DFT results

formula, space group, system, functional, result
GaVO4, C2/m, -, PET-MAD-S 1.6 (machine-learned potential), lowest zone-centre optic mode frequency (negative when imaginary) 90.69 cm-1; average lattice thermal conductivity at 300 K 5.459 W m⁻¹ K⁻¹; isotropic average of the lattice thermal conductivity tensor at 300 K in the absence of isotopic disorder 5.466 W m⁻¹ K⁻¹
cinnabar-type HgSe, P3221, -1.5% biaxial strain in the (11-20) plane, HSE06+D3(BJ), lowest zone-centre optic mode frequency (negative when imaginary) 30.38 cm-1